Crystal	Case	Functional	Remark	Result
amorphous InGaZnO4	Ga atom (bonded to 5 O; 3.90 Å from the defect) at an O vacancy (charge 0; the missing O was bonded to 2 In, 1 Ga and 1 Zn; nearest metals Ga at 1.4 Å, In at 2.0 Å, Zn at 2.5 Å, In at 2.7 Å and Zn at 3.2 Å)	DFT (r2SCAN)	such values missed their lab check; a learned potential made the glass; the sign means little, as η is near 1	C_Q(⁷¹Ga) -7.7 MHz; EFG asymmetry parameter η 0.91
Ga2O3 in the amorphous phase	Ga atom (bonded to 4 O at 1.86 to 1.91 Å), pristine, quenched model 4	HSE06 on r²SCAN geometries	such values missed their lab check; a learned potential made the glass; the sign means little, as η is near 1	C_Q(⁷¹Ga) 19.1 MHz